Simulation summary

Compound & Space group & Theory & Theoretical E_g [eV] \\
\hline
C13H13AgN4O3S & P-1, No. 2 & hybrid DFT (HSE06) & 2.95 \\
GdCo2CmO6 & Pmc21, No. 26 & hybrid DFT (HSE06) & 2.61 \\
HgRh(SO4)2 & P-1, No. 2 & hybrid DFT (HSE06) & 1.49 \\
VPd12Cu3 & P4/mmm, No. 123 & DFT (r2SCAN) & 0.00 \\
C11H13N3O8 & P-1, No. 2 & r2SCAN+rVV10 & 2.90 \\
TlNp(SO4)2 & C2/m, No. 12 & hybrid DFT (HSE06) & 3.86 \\
Ac2RuO5 & I4/m & hybrid DFT (HSE06) & 2.37 \\
NaTcH2Cl8 & C2/m, No. 12 & hybrid DFT (HSE06) & 0.59 \\